Simulation summary

| Formula | Symmetry | Functional | Remark | DOS near E_F (about ±0.2 eV) [states/eV per atom] |
|---|---|---|---|---|
| monoclinic WNb2Se6 | C2/m | rev-vdW-DF2 | doubtful | 0.317 |